First-principles data

Crystal, Symmetry, System, expt., Method, Remark, Result
wurtzite SZn, "P6_3mc, no. 186", applied [0001]–[1-100] shear of +0.75%, -, Stillinger-Weber (force field), -, total energy per atom referenced to zero strain 0.071 meV per atom; shear stress σ_s 0.151 GPa
monoclinic AlF2GaS2, "Pm, no. 6", -, -, HSE06+D3, -, volume per atom 19 Å³/atom
1T-CrSe2, -, -, -, r2SCAN+rVV10, -, magnetic moment 0.8 μB/atom
monoclinic AgMo, "P2_1/m, no. 11", -, -, SCAN, doubtful, Fermi-surface average of v_F 5.016 10⁵ m/s
CaIn3, Pm-3m, -, -, HSEsol, -, "near-Fermi-level density of states (DOS, window half-width ≈ 0.2 eV) 0.397 states/eV per atom; shear modulus (VRH average) 25.19 GPa; modulus of elasticity (Hill average) 63.54 GPa; C11 71.24 GPa; C12 30.88 GPa; C44 29.22 GPa"
trigonal Cd5MgS3Se3, "P3m1, no. 156", -, -, CAM-B3LYP, -, volume per atom 27 Å³/atom
CsRbAu2Cl2F4, Cm, -, -, HSEsol+SOC, -, calculated E_g 2.9 eV
HfZrSnS6, Cm, -, -, DFT (LDA), -, calculated direct band gap 1.096 eV
monoclinic Cd2MgS2Se2Zn, "Pm, no. 6", -, -, DFT (r2SCAN), -, static relative permittivity 9
HfTi3, P4/mmm, -, -, DFT (PBEsol), -, "near-Fermi-level density of states (DOS, window half-width ≈ 0.2 eV) 1.627 states/eV per atom; Fermi-surface average of v_F 3.418 10⁵ m/s; direction-averaged Drude plasma frequency 5.766 eV; mean ρ_0 × λ over crystal directions 5.733 10⁻¹⁶ Ω m²; in-plane Drude plasma frequency 5.783 eV; free-carrier plasma energy in the c direction 5.762 eV"
rhombohedral Se3SnZn, "R-3, no. 148", -, -, DFT (PBEsol), -, enthalpy of formation -0.4 eV atom⁻¹
HfZrMoAu, F-43m, -, -, DFT (LDA), -, "near-Fermi-level density of states (DOS, window half-width ≈ 0.2 eV) 0.750 states/eV per atom; Fermi-surface average of v_F 4.386 10⁵ m/s"
monoclinic Ag2BaS2Se2Sn, "C2, no. 5", -, -, DFT (PBEsol), -, enthalpy of formation -0.8 eV atom⁻¹
monoclinic Ca4Ga2NiPt3, "Cm, no. 8", -, -, hybrid DFT (HSE06), -, volume per atom 21 Å³/atom
cubic CMg2, "Fm-3m, no. 225", under biaxial strain of +1.5% in the (110) plane, -, DFT (PBEsol), doubtful, static relative permittivity 18
chalcopyrite As2SiZn, -, external pressure of 6 GPa, "As2SiZn (chalcopyrite, I-42d) at ambient pressure: smallest direct gap = 2.13 eV (298 K)", GW (G₀W₀@r2SCAN), -, calculated direct band gap 1.546 eV
monoclinic NiO4Pt, "P2/m, no. 10", -, -, HSE06+D3(BJ), -, volume per atom 11 Å³/atom
monoclinic Hf2S5SeZr, "Cm, no. 8", -, -, vdW-DF2, -, hole effective mass (harmonic mean over directions) 0.921 mₑ
orthorhombic GaLaSe2, "Pmc2_1, no. 26", -, -, hybrid DFT (HSE06), -, volume per atom 25 Å³/atom
monoclinic S4SnW, "Cm, no. 8", -, -, r2SCAN+rVV10, without LO-TO splitting, highest Γ-point phonon frequency 399 cm-1
orthorhombic PtSr2Zn, "Amm2, no. 38", -, -, LDA (VWN), -, "near-Fermi-level density of states (DOS, window half-width ≈ 0.2 eV) 0.562 states/eV per atom; Fermi-surface average of v_F 4.603 10⁵ m/s"
MgSb2O6, P-31m, -, -, MS-PBEl, doubtful, hole effective mass (harmonic mean over directions) 3.334 mₑ
Ti3In, Pm-3m, -, -, DFT (r2SCAN), -, "near-Fermi-level density of states (DOS, window half-width ≈ 0.2 eV) 1.014 states/eV per atom; direction-averaged Drude plasma frequency 3.136 eV; mean ρ_0 × λ over crystal directions 13.83 10⁻¹⁶ Ω m²"
cubic NbRb3Se4, "I-43m, no. 217", -, -, hybrid DFT (HSE06), -, calculated E_g 2.7 eV